Calculated properties

Within WC, Rb2SrO2 (P-3m1) (remark: doubtful: it includes the strain energy of another functional's geometry) is found to have a formation energy of -1.66 eV per atom.
Ni2Te (P63/mmc) was studied in r2SCAN meta-GGA, where its formation energy equals 0.09 eV per atom.
ordered TiSi0.5Ge1.5 (Amm2) was studied in HSE06 hybrid DFT, where its formation energy equals -0.24 eV per atom.
Within r²SCAN+SOC, BeCu2SnTe4 (I-4) (remark: doubtful: it includes the strain energy of another functional's geometry) is found to have a formation energy of -0.24 eV per atom.
Within r2SCAN meta-GGA, MgZn4S4Te (P1) is found to have a formation energy of -1.00 eV per atom.
Within r2SCAN meta-GGA, Ba2LuO3Br (P4/nmm) is found to have a formation energy of -3.22 eV per atom.
Nb2PtAu (P4/mmm) was studied in DFT (PBEsol), where its formation energy equals -0.40 eV per atom.
Within r2SCAN meta-GGA, Cd5HgS4Se2 (P-3m1) is found to have a formation energy of -0.59 eV per atom.
KInCl3 (R3) was studied in r²SCAN+D3(BJ)-ATM, where its formation energy equals -1.70 eV per atom.
As4SOSe4 (Cm) was studied in rVV10, where its formation energy equals -0.25 eV per atom.
Within HSE06 hybrid DFT, TiZn2 (P-62m) is found to have a formation energy of -0.16 eV per atom.
ordered GaAs0.8Sb0.2 (Imm2) was studied in r2SCAN meta-GGA, where its formation energy equals -0.40 eV per atom.
Mg2SiGeP3Bi (P1) was studied in r2SCAN meta-GGA, where its formation energy equals -0.29 eV per atom.
KLiMgSe2 (I-4m2) was studied in r2SCAN meta-GGA, where its formation energy equals -1.49 eV per atom.
Within SCAN, RbRhSe2 (R3m) is found to have a formation energy of -0.82 eV per atom.
La2PdSi3 (Pmm2) was studied in optB88-vdW (remark: doubtful: it includes the strain energy of another functional's geometry), where its formation energy equals -0.81 eV per atom.